{"compound": "BiFeIn2O6", "space_group": "R3", "method": "r2SCAN+U", "calculated least direct gap [eV]": 2.16, "calculated band gap with spin-orbit coupling [eV]": 2.00}
{"compound": "W2MoS6", "space_group": "P-6m2", "method": "r2SCAN+rVV10", "calculated least direct gap [eV]": 1.58, "calculated band gap with spin-orbit coupling [eV]": 1.03}
{"compound": "Bi3AuO6", "space_group": "P2/m", "method": "r2SCAN", "calculated least direct gap [eV]": 1.47, "calculated band gap with spin-orbit coupling [eV]": 1.46}
{"compound": "SrDy2O4", "space_group": "Pnma", "method": "r2SCAN", "remark": "4f levels left out", "calculated least direct gap [eV]": 4.23}